Calculated properties

compound	space group	functional	result
tetragonal Ba₂PdPt₃Ge₄	P4̄m2	r²SCAN	reflectance (450 nm) 44 %; reflectance (550 nm) 54 %; reflectance (633 nm) 66 %; reflectance (650 nm) 67 %
PtAuF6	P-1	HSE	theoretical least direct gap 2.75 eV; theoretical band gap with spin-orbit coupling 2.39 eV
tetragonal Sr₂Pd₃Zn₄Ga	P4̄m2	r²SCAN	interband ε2 (3 eV) 6.0; interband ε2 (5 eV) 3.9
tetragonal CdSnBi₂	I4̄2d	r2SCAN+rVV10	volume 38 Å³ per atom
monoclinic Pd₄Pt₃Au	C2/m	r²SCAN	electrons per atom (filled shells, Pd 4d) 9.3; band centre from the Fermi level (filled shells, Pd 4d) -2.62 eV; electrons per atom (filled shells, Pt 5d) 9.0; band centre from the Fermi level (filled shells, Pt 5d) -3.01 eV; electrons per atom (filled shells, Au 5d) 9.7; band centre from the Fermi level (filled shells, Au 5d) -4.24 eV
monoclinic Ba₂Pt₆ZnSn	C2/m	r²SCAN	states at the Fermi level per eV per atom of its element (Ba 5d) 0.12; states at the Fermi level per eV per atom of its element (Pt 5d) 0.24; states at the Fermi level per eV per atom of its element (Zn 3d) 0.011; states at the Fermi level per eV per atom of its element (Sn 5s) 0.023; states at the Fermi level per eV per atom of its element (Sn 5p) 0.22
tetragonal HfTiSi₂As₂	P4mm	r²SCAN	states at the Fermi level 0.31 per eV per atom
Cu2InAlSeS3	P1	r²SCAN	mean electron effective mass 0.19 electron masses